Calculated properties

Crystal	Space group	Case	Functional	Remark	Result
Sc<sub>2</sub>SiSe	No. 63	(001) face, 5.6-Å-thick slab	DFT-PBEsol	-	D(E) averaged from about 0.2 eV below to about 0.2 eV above E<sub>F</sub> 0.639 states/eV per atom
RhCu	No. 141	-	DFT-r2SCAN	-	D(E) averaged from about 0.2 eV below to about 0.2 eV above E<sub>F</sub> 1.245 states/eV per atom; Fermi velocity averaged over the Fermi surface 2.310 10⁵ m/s
ordered Ta<sub>1.5</sub>Nb<sub>0.5</sub>Mn	No. 123	-	DFT-PBEsol	-	D(E) averaged from about 0.2 eV below to about 0.2 eV above E<sub>F</sub> 0.537 states/eV per atom; G<sub>Hill</sub> 83.24 GPa; modulus of elasticity (Hill average) 222.9 GPa; single-crystal elastic constant C11 377.2 GPa; single-crystal elastic constant C12 171.9 GPa; single-crystal elastic constant C13 165.5 GPa
CrIr<sub>2</sub>Zn	No. 123	(110) face, 5.8-Å-thick slab	DFT-PBEsol	doubtful	D(E) averaged from about 0.2 eV below to about 0.2 eV above E<sub>F</sub> 0.970 states/eV per atom; spin polarization around the Fermi energy 22.20 %; max. atomic spin moment m<sub>s</sub> 1.729 Bohr magnetons
BaCuTeO<sub>6</sub>	No. 149	(11-20) face, 7.7-Å-thick slab	SG4	-	D(E) averaged from about 0.2 eV below to about 0.2 eV above E<sub>F</sub> 0.676 states/eV per atom
CaMgGa2Al	I-4m2	(100) surface, 10.6 Å film	DFT-PBEsol	-	D(E) averaged from about 0.2 eV below to about 0.2 eV above E<sub>F</sub> 0.420 states/eV per atom
Ir<sub>8</sub>Pt	No. 139	-	DFT-PBEsol	-	D(E) averaged from about 0.2 eV below to about 0.2 eV above E<sub>F</sub> 1.008 states/eV per atom
La<sub>2</sub>RhPtP<sub>2</sub>	No. 187	(11-20) face, 8.3-Å-thick slab	DFT-r2SCAN	-	D(E) averaged from about 0.2 eV below to about 0.2 eV above E<sub>F</sub> 0.539 states/eV per atom
MoNi<sub>2</sub>Zn	-	film with its surfaces parallel to the (110) planes, approximately 7 Å thick, with Ti on the outermost Mo sites	BEEF-vdW	-	D(E) averaged from about 0.2 eV below to about 0.2 eV above E<sub>F</sub> 0.831 states/eV per atom
NbMoN	P3m1	-	MS0	-	D(E) averaged from about 0.2 eV below to about 0.2 eV above E<sub>F</sub> 0.627 states/eV per atom; Fermi velocity averaged over the Fermi surface 5.652 10⁵ m/s
CaMg5Pt6	Cmmm	(010) surface, 19.1 Å film	DFT-PBEsol	-	D(E) averaged from about 0.2 eV below to about 0.2 eV above E<sub>F</sub> 0.301 states/eV per atom
Fe<sub>3</sub>RhCo<sub>2</sub>	No. 123	-	DFT-HSE06	-	D(E) averaged from about 0.2 eV below to about 0.2 eV above E<sub>F</sub> 0.198 states/eV per atom; spin polarization around the Fermi energy 5.49 %; max. atomic spin moment m<sub>s</sub> 3.490 Bohr magnetons